DFT results

Formula, System, Theory, Remark, Activation energy in the easiest direction minus the bulk value [eV], "Minimum Q_gb plus segregation energy, relative to lattice diffusion [eV]"
Cr diffusion along the (10-12)[1-210] symmetric tilt grain boundary in hcp Ru, -, r2SCAN meta-GGA, this method missed its lab check; may depend on the cell's width, -1.31, -1.72
interfacial diffusion of Hf along the Ti-terminated Cu(111)–TiN(111) coincidence boundary, "4:3 coincidence cell, rotation angle 30°, TiN strained by -2.4% and -2.4%", r2SCAN meta-GGA, this method missed its lab check; an idealized interface; may depend on the cell's width, -0.47, -0.52